formula  space group  system  measured  method  result
tin hafnium germanide SnHfGe$_{2}$  R3m  -  -  DFT-PBE  lattice constant a 4.345 Å; lattice constant c 21.65 Å; density 6.227 g/cm³; mean distance to the nearest neighbour 2.670 Å; shortest distance between two atoms 2.653 Å
cadmium zinc sulfide CdZnS$_{2}$  Cmc2$_{1}$  antimony at the cadmium position, -2% biaxial strain in the (10$\bar{1}$0) plane (indexed on the ordered cell), 12.5% Sb doping  -  DFT-PBEsol  lattice constant a 3.859 Å; lattice constant b 6.952 Å; lattice constant c 12.80 Å; mean distance from the doped site to its 4 nearest neighbours 2.654 Å; change in volume per atom -0.294 %
gold indium telluride AuInTe$_{2}$  R3m  -  -  DFT-PBE  lattice constant a 4.623 Å; lattice constant c 22.41 Å; density 6.809 g/cm³; mean distance to the nearest neighbour 2.784 Å; shortest distance between two atoms 2.696 Å
Al2AsSb  P3m1  Ge substituting for Sb, 1 in 9  -  DFT-PBE  lattice constant a 4.186 Å; lattice constant c 6.962 Å; mean distance from the doped site to its 4 nearest neighbours 2.471 Å; change in volume per atom -1.460 %
Ba3HfTi2O9  Pmm2  Pb substituting for Ba (site 1 of 2), 1 in 6  -  DFT-PBE  lattice constant a 4.082 Å; lattice constant b 12.13 Å; lattice constant c 4.203 Å; mean distance from the doped site to its 12 nearest neighbours 2.949 Å; change in volume per atom -0.057 %
Zn$_{3}$S$_{2}$Se  P3m1  -  -  DFT-PBEsol  lattice constant a 3.851 Å; lattice constant c 9.441 Å; density 4.647 g/cm³; mean distance to the nearest neighbour 2.335 Å; shortest distance between two atoms 2.312 Å
titanium cadmium aluminum carbide Ti$_{4}$CdAlC$_{2}$  P$\bar{6}$m2  -  -  DFT-PBE  lattice constant a 3.083 Å; lattice constant c 14.16 Å
Co$_{2}$Pd intermetallic  P$\bar{6}$m2  -  -  DFT-PBEsol  lattice constant a 2.595 Å; lattice constant c 12.33 Å
SiHfO$_{4}$  P4/nbm  -  SiHfO4 (hafnon, zircon type, I41/amd): density = 7 g/cm³  DFT-PBEsol  lattice constant a 5.027 Å; lattice constant c 4.503 Å; density 7.896 g/cm³; mean distance to the nearest neighbour 1.756 Å; shortest distance between two atoms 1.672 Å
zirconium(IV) telluride  P$\bar{3}$m1  iodine at the tellurium position, +1% equibiaxial strain parallel to (0001), I doping level 5.56%  -  PBE+D3(BJ)  lattice constant a 3.904 Å; lattice constant c 6.563 Å; mean distance from the doped site to its 3 nearest neighbours 2.971 Å; change in volume per atom 0.686 %
NbTaS$_{2}$Se$_{2}$  P3m1  -  -  PBE+D3(BJ)  lattice constant a 3.361 Å; lattice constant c 12.34 Å
hafnium(IV) carbide  P6$_{3}$mc  vanadium at the hafnium position (3-fold site), x_V = 25%  -  DFT-PBEsol  lattice constant a 3.574 Å; lattice constant c 10.22 Å; mean distance from the doped site to its 3 nearest neighbours 1.987 Å; change in volume per atom -0.402 %